Computed values

formula	space group	case	theory	remark	result	experimental value
Pt2CuCaO6	Cmmm	start: r²SCAN+U	spin-polarised G₀W₀@r²SCAN+U (with r²SCAN+U's spin-orbit coupling added)	-	energy of the lowest empty d state above the CBM (G0W0 on r2SCAN+U, with SOC) 0.00 eV	-
BiAsO3	P21/c	-	r²SCAN+D4	-	modulus of rigidity (G) 27 GPa; Young modulus 65 GPa	-
Al2ZnSiN4	P-42m	-	DFT-r2SCAN	-	volume 10 Å³ per atom	-
Be31ZnO32	P-4m2	-	Boltzmann equation in r²SCAN	-	κ_L anisotropy (max/min) at room temperature from the r²SCAN phonon BTE 2.10; lowest directional κ_L at room temperature (r2SCAN) 76.9 W/m-K; mean relative phonon linewidth at room temperature (BTE, r2SCAN) 0.21 %; r2SCAN BTE lattice thermal conductivity at room temperature, averaged over x, y and z 105.07 W/m-K	-
BiCs4Sb3	P21	(100) surface plane	DFT-r2SCAN	-	γ_surf 0.2 J/m^2	-
WZr2SiS8	P312	-	r²SCAN+rVV10	-	net magnetization 0.0 μB/atom	-
B1 PbSe	-	-	DFT-HSE06	-	theoretical minimum direct energy gap 0.72 eV	smallest direct gap 0.29 eV (rocksalt, 300 K, direct)
Sc2Ni20ZnB6	Fm-3m	-	DFT-r2SCAN	-	E_f -0.4 eV atom⁻¹	-
Al6TeO12	C2/m	-	DFT-HSE06	-	net magnetization 0.0 μB/atom	-
MoSi2	Pnma	(103) surface plane	DFT-r2SCAN	-	γ_surf 2.4 J/m^2	-
ZnSe	Fm-3m	-	DFT-r2SCAN	-	net magnetization 0.0 μB/atom	-
VPbTl2O4	P21/m	-	r²SCAN+U	-	mass density 6.98 g cm⁻³; decomposition energy (negative if stable) 72 meV per atom	-
InSb3Te6	P21/m	(001) surface plane	r²SCAN+rVV10	-	γ_surf 0.3 J/m^2	-
Cu3H2	R-3c	-	isotropic Eliashberg theory in PBEsol	-	isotropic Eliashberg T_c 15.8 K	-
Sc5Si2S3	C2/m	spin-orbit: if heavy	DFT-r2SCAN	-	phonon-limited resistivity at room temperature along the most conductive direction (r2SCAN, with any spin-orbit correction) 18.02 μΩ cm; ratio of worst-direction to best-direction resistivity in r2SCAN, after any SOC correction 1.20; r2SCAN Ziman electron-phonon resistivity at 77 K, SOC-corrected where applicable 1.62 μΩ cm; phonon-limited TCR at room temperature (r2SCAN, including any SOC correction) 0.409 % per K; electron transport relaxation time τ_tr at room temperature (Drude model, r2SCAN, incl. any SOC correction) 22.7 fs; r2SCAN plasma frequency 3.35 eV	-
NiMgLi3O2F3	P4/nmm	-	DFT-r2SCAN	-	modulus of rigidity (G) 80 GPa; Young modulus 194 GPa	-
rhombohedral Sn2K2O3	-	-	r²SCAN+rVV10	-	E_f -1.6 eV atom⁻¹	-
Ni4Zr5P4	I4/m	-	isotropic Eliashberg theory in r²SCAN	-	isotropic Eliashberg T_c 0.1 K	-
Mn4Co4SbAs3	P-43m	-	r²SCAN, at 300 K with vibrations	-	vibrationally corrected r²SCAN volume at room temperature 15.00 Å³ per atom	-
ThTiO4	I41/amd	-	r²SCAN+U	-	net magnetization 0.0 μB/atom	-
Pd3Si2	P21/m	(001) surface	DFT-r2SCAN	-	workfunction 4.9 eV	-
Nb4Ti4Pb3Ba4O24	P-43m	-	DFT-r2SCAN	-	E_f -2.9 eV atom⁻¹	-
AlCu4Li2Si	P4/mmm	-	r²SCAN, for the best-conducting or the mean polarisation	-	lowest plasmon energy for the most conductive or the average polarisation 2.36 eV	-
Ga2BiO4	I41/amd	-	r²SCAN, for the best-conducting or the mean polarisation	-	lowest plasmon energy for the most conductive or the average polarisation 2.12 eV	-
Ga3BN4	Cm	-	DFT-HSE06	-	E_f -0.5 eV atom⁻¹	-
Au5V4N3	P-6m2	-	DFT-r2SCAN	-	volume 13 Å³ per atom	-
zinc blende GaSb	-	temperature: 600, bands: hse06, carriers: electrons, doping: 19	r²SCAN's bands fitted to HSE06's (with spin-orbit coupling)	-	E_CBM − E_VBM of the bands used (HSE06+SOC) 0.76 eV	-
Tl12GeO16Te4	I-43m	-	DFT-HSE06	-	volume 22 Å³ per atom	-
wolframite-type ScTaO4	P2/c	-	DFT-r2SCAN	without LO-TO splitting	highest phonon wavenumber at q = 0 (without LO–TO splitting) 831 cm⁻¹	-
W2Se3S	P63/mmc	(0001) surface	r²SCAN+rVV10	-	valence band maximum below the vacuum level 5.3 eV	-
InAuGeTe4	I-4	temperature: 900, bands: hse06, carriers: electrons, doping: 19	perturbation theory (r²SCAN)	-	electronic contribution to the dielectric constant as entered in AMSET 13.4	-
wurtzite BeSe	P63mc	temperature: 300	DFT-r2SCAN	-	lattice thermal conductivity along the c axis at room temperature (BTE, r2SCAN) 80.32 W/m-K	-